(010)-oriented ordered CoP<sub>0.5</sub>As<sub>0.5</sub> surface (No. 31), film 5.2 angstroms in thickness
functional: DFT-PBE
work function φ: 4.6 eV

Nb2S5 (Pmmn)
functional: DFT-PBE
remark: doubtful: it includes the strain energy of another functional's geometry
E<sub>f</sub>: -0.6 eV/atom